DFT results

compound	system	theory	remark	electron affinity from the bulk band edge for the surface with the higher vacuum level [eV]	EA (bulk band edge, lower-vacuum-level surface) [eV]
a free-standing (0001) film of 4 cation layers cut from hexagonal (P-3m1) La2O3	indexed on a 3.9 × 3.9 × 6.1 Å cell, 2×2 cell, with 1 × (O replaced by 2 F) on each face per 53 Å² cell	r2SCAN+rVV10	not checked against measurements; it may have no barrier to the lower form; only metastable; the k-mesh can miss a band edge	1.50	1.43